Simulation summary

r²SCAN run on tetragonal RhAs2O6 [P4_2/mnm, tetragonal] finished: V/N = 10.2 Å³ per atom
r²SCAN+DMFT at 600 K with a fixed double counting run on tetragonal MnFe2Co3 [P4/mmm, tetragonal] finished: resistivity change with the assumed scattering rate scaled by 0.1 = 6 %, thermoelectric power factor S²σ of the paramagnetic phase at 600 K from DMFT = 0.6 μW/(cm K²), κ_e(600 K) from paramagnetic DMFT = 15.2 W m-1 K-1
r²SCAN run on tetragonal AgAlSiTe4 [I-4, tetragonal] finished: net magnetization = 0.00 μ_B/atom
r²SCAN, from the optical spectrum run on hexagonal Ti2AlN [P6_3/mmc, hexagonal] finished: Drude plasma frequency = 3.93 eV
Eliashberg theory (on r²SCAN's linear response, with PBEsol's spin-orbit correction) run on Ta2Se [P4/nmm] finished: intrinsic coherence length ξ_0 (r²SCAN, SOC-corrected where applicable) = 22 nm, r2SCAN λ⟨ω²⟩ with spin-orbit correction where applied = 192 meV², logarithmic average phonon frequency ω_log in r2SCAN, including any spin-orbit correction = 12.0 meV
r²SCAN, from the optical spectrum run on Sc3Cu4Si4 [Immm] finished: Drude plasma frequency = 3.17 eV
r²SCAN+rVV10 run on tetragonal RaTe3O8 [P4_2/m, tetragonal] finished: maximum M_2 (longitudinal acoustic mode) = 10.60 10⁻¹⁵ s³/kg, highest value of the Brillouin figure n⁷p²/(ρv) = 100.2 10⁻⁹ m² s/kg, pressure coefficient of the mean refractive index = 1.85 10⁻³ per GPa, maximum stress-optic coefficient = 9.58 per TPa
r²SCAN run on monoclinic Ca3UO6 (101) surface [P2_1/c, monoclinic] finished: surface energy = 1.13 J/m2
r²SCAN, from the optical spectrum run on cubic HfMoTc2 [Fm-3m, cubic] finished: Drude plasma frequency = 3.86 eV
r²SCAN run on PrHfF7 [P21] finished: density = 4.96 g/cm^3, energy above the convex hull of competing phases = 27 meV atom⁻¹
r²SCAN run on tetragonal Cs4BaI5 [I4/m, tetragonal] finished: net magnetization = 0.00 μ_B/atom
r²SCAN run on double perovskite Ca2MgIrO6 finished: largest site-resolved magnetic moment = 1.14 Bohr magnetons, spontaneous magnetization = 0.00 T, energy gain of the FM state over the most stable alternative spin configuration = -53 meV per magnetic atom